DFT results

Formula; Symmetry; System; Theory; Remark; Result
HfSnO4; P-42_1m; Ga replacing Sn (GaSn), 1 in 4; DFT (PBEsol); doubtful; "total magnetic moment per cell 0.163 μB; maximum spin magnetic moment on a single atom 0.020 μB"
Sn3Ge9Si2; P1; neutral Ge vacancy defect (VGe) (site 4 of 9), 28-atom cell; DFT (r2SCAN); -; "average outward relaxation of the first-neighbor shell around the defect -0.356 angstrom; displacement d_max of the most displaced host atom 0.437 angstrom"
MnSnSe4; C2/m; two-dimensional (2D) nanosheet, 1 layer; DFT (r2SCAN); -; magnetization M 0.50 Bohr magnetons per atom
(110)-oriented YHfIr2 surface; P4/mmm; 4.5 Å film; DFT (PBEsol); -; theoretical energy gap 0.00 eV
Sr3Ag8In3; C2/m; neutral Ag vacancy defect (VAg) (6-fold site), 28-atom cell; DFT (r2SCAN); -; "average outward relaxation of the first-neighbor shell around the defect 0.012 angstrom; displacement d_max of the most displaced host atom 0.188 angstrom"
(001)-oriented Ta2Cr surface; I4/mmm; 9.7 Å film; OFR2; -; electronic density of states near the Fermi level (within about 0.2 eV) 0.758 states/eV per atom
(100)-oriented InGa2AsSb2 surface; Imm2; 8.6 Å film; DFT (PBEsol); -; ionization potential 4.76 eV
ZrNi6Si4; P-6m2; -; hybrid DFT (HSE06); -; electronic density of states near the Fermi level (within about 0.4 eV) 0.351 states/eV per atom
(110)-oriented ordered Mg0.5Hg0.5Te surface; I-42d; 6.8 Å film; r2SCAN+D3(BJ); -; CBM depth below vacuum 3.61 eV
La3Sn4Bi; I4/mcm; Ge replacing Bi (GeBi), 1 in 4; DFT (PBEsol); -; electronic density of states near the Fermi level (within about 0.4 eV) 0.576 states/eV per atom
RbKAuSb; Amm2; -; hybrid DFT (HSE06); -; "theoretical largest energy gap near the Fermi level 1.500 eV; theoretical electronic gap between occupied and empty levels 1.500 eV"
(11-20)-oriented IrCo surface; P-6m2; 7.9 Å film; HISS; -; "electronic density of states near the Fermi level (within about 0.2 eV) 0.184 states/eV per atom; spin polarisation near the Fermi level 46.98 %; maximum spin magnetic moment on a single atom 2.396 μB"
NbNi2; P6_3/mmc; neutral Ni vacancy defect (VNi) (site 1 of 2), 36-atom cell, Ni-rich; DFT (r2SCAN); -; energy of formation 1.77 eV
K2PbSnAs2; P3m1; (11-20) surface, 4.2 Å film; HISS+SOC; -; theoretical minimum direct band gap 1.500 eV
MoVSe4; Pmma; Bi substituting for Se (next to 1 Mo and 2 V), 1 in 16; OFR2; -; "electronic density of states near the Fermi level (within about 0.4 eV) 0.479 states/eV per atom; spin polarisation near the Fermi level -14.07 %; total magnetic moment per cell 4.242 μB; maximum spin magnetic moment on a single atom 1.107 μB"
CaCu2O3; Pmmn; Bi substituting for Ca, 1 in 8; r2SCAN+SOC; -; electronic density of states near the Fermi level (within about 0.4 eV) 0.283 states/eV per atom
ScMnGe; I4/mmm; -; PET-OMat-S (machine-learned potential); -; lowest ω_opt(Γ) (< 0 if imaginary) 126.8 cm⁻¹
Lu2Te3; Fddd; (001) surface, 18.9 Å film; HISS+SOC; -; ionization potential 5.24 eV
TaMo2S6; Cm; -; r2SCAN+D3(BJ); -; electronic density of states near the Fermi level (within about 0.2 eV) 0.275 states/eV per atom
(100)-oriented V4N3 surface; I4/mmm; 6.1 Å film; DFT (PBEsol); -; surface energy σ 1.63 J/m2
Zr5NbC6; C2/m; -; optPBE-vdW; doubtful: it includes the strain energy of another functional's geometry; heat of formation -0.96 eV atom⁻¹
TaNi6Ga; P4/mmm; -; optPBE-vdW; -; electronic density of states near the Fermi level (within about 0.4 eV) 0.402 states/eV per atom
RbTaP2O8; C2/m; neutral O vacancy defect (VO) (site 1 of 3), 36-atom cell; DD-r2SCANH; -; "theoretical largest energy gap near the Fermi level 5.894 eV; theoretical electronic gap between occupied and empty levels 5.894 eV"
(010)-oriented double perovskite La2ZnPtO6 surface; -; 11.4 Å film; rMS-RPBEl; -; theoretical minimum direct band gap 0.772 eV